{"formula": "Ag4Zn3", "sg": "P6/mmm, hexagonal", "xc": "DFT-HSE06", "bulk modulus [GPa]": 83}
{"formula": "SnTe3", "sg": "P4/nmm, tetragonal", "xc": "DFT-HSE06", "calculated band gap [eV]": 0.0}
{"formula": "Pb5CdSe3Te3", "sg": "Pmm2, orthorhombic", "case": "aluminum substituting for lead (site 3 of 5), 1-in-10 replacement", "xc": "DFT-r2SCAN", "lattice constant a [Å]": 4.407, "lattice constant b [Å]": 6.219, "lattice constant c [Å]": 13.24, "mean distance from the doped site to its 6 nearest neighbours [Å]": 2.873, "change in volume per atom [%]": -3.331}
{"formula": "ScSbSe2Te", "sg": "Cm, monoclinic", "case": "ultrathin sheet, thickness of 2 layers", "xc": "mBEEF", "remark": "doubtful", "ionization potential [eV]": 4.9}